Calculated properties

Calculations on a bromine atom occupying an oxygen lattice site in α-quartz silicon dioxide (P3221) (spin-polarized, total moment 1 μB at charge state 0 and 0 μB at charge state -1) with HSE06 hybrid DFT yield a ΔQ (0/-1) of 6.98 amu^½ Å and a largest atomic displacement between the 0 and -1 charge states of 0.53 Å. With RPBE ΔSCF on r²SCAN+rVV10 geometries, we obtain for an O atom (bonded to H and S) of intact adsorbed MeSO3H on clean Cu(111) (coverage 1.14 × 10¹⁴ cm⁻²) (remark: not checked against measurements) a core-level O 1s binding-energy shift (relative to O bonded to H and S in gaseous MeSO3H, after adding the adsorbate-free surface's work function) of -2.34 eV. Calculations on a tellurium atom occupying an oxygen lattice site in baddeleyite-type hafnia (on O bonded to 3 Hf at 2.08 Å on average, magnetization 0 μB per cell at charge +2 and 1 μB per cell at charge +1) with HISS (remark: it has rearranged away from the named sites; one charge is never the lowest (negative U); from an extrapolated curve; such barriers missed their lab check, and real ones can be far lower) yield a height of the crossing point above the initial-state minimum in the configuration coordinate diagram, electron capture at q = +2 of 0.16 eV. Calculations on the reaction H* + H* → H2(g) (recombinative desorption) at two neighbouring top atoms (Si-H and Si-H) on 4H-SiC(0001) covered with H (A = 0.98 nm² per surface cell) with RPBE//r²SCAN+rVV10 (remark: not checked against measurements) yield a ΔE to the non-interacting products (reaction energy) of 2.85 eV. Calculations on one ruthenium adatom on a 1×1 commensurate palladium overlayer two atomic layers thick on Mo(110) with r²SCAN+rVV10 (remark: probably depends on the cell's size; the added element's arrangement is assumed) yield a nearest-neighbour distance to Pd at the saddle point for the most facile hop of 2.39 Å, a Δz from the clean surface's topmost atom, at the saddle point of the hop with the lowest activation energy of 1.61 Å, a Bader charge at the saddle point of the lowest-barrier hop of 0.42 e and a magnitude of the adatom's Hirshfeld magnetic moment (spin only) at the easiest hop's transition state of 3.00 Bohr magnetons. Calculations on the reaction N-H* + Hf(OtBu)4 → N-Hf(OtBu)3* + tBuOH (Hf(OtBu)4 = tetrakis(tert-butoxo)hafnium) at a full inhibitor layer of acetic acid (bound by AcOH + NH2* → C2H3O2* + NH3; 4.3 per nm²), less one molecule per cell, on a-Si3N4 slab terminated by NH2 (4.3 nm⁻²) and NH (4.3 nm⁻²) (1.16 nm² supercell, gas pressure 10 Pa) with transition-state theory on HSE06-D3(BJ)//r²SCAN+rVV10 (remark: not checked against measurements; crowded by its periodic images; its edge-sharing tetrahedra may be unusually reactive; one patch of a glass that a learned potential made; the slab has a lower form; with estimated vibrations) yield an activation energy for reaction out of the adsorbed state from the Arrhenius equation at 250 °C of 2.37 eV and a log10 of the surface reaction rate constant relative to the adsorbed state, k in s⁻¹, T = 250 °C of -9.8. Calculations on the reaction H2* + O* → OH* + H* on Mo/N-terminated β-Mo2N(001) with rev-vdW-DF2 yield a transition-state H–H bond length for the bond being broken of 0.94 Å, a H···O distance in the TS geometry (bond making) of 1.40 Å, a transition-state imaginary-mode wavenumber with immobile slab atoms, sign dropped of 898 cm-1, a net Bader charge of the adsorbate at the transition state of -1.03 e and a ZPVE correction to the forward barrier height of -0.04 eV. Calculations on an ordered monolayer of the phosphonic acid C6H6F9O3P (R-PO(OH)2 → RPO3H* + ½ H2, R = 1H,1H,2H,2H-perfluorohexyl) on clean W(110) (2.83 molecules/nm², 1 per cell) with optB88-vdW on rev-vdW-DF2 geometries (remark: this kind of calculation missed its lab check; such changes were mostly too negative; noisy by about 0.05 eV) yield a ΔΦ of -1.70 eV.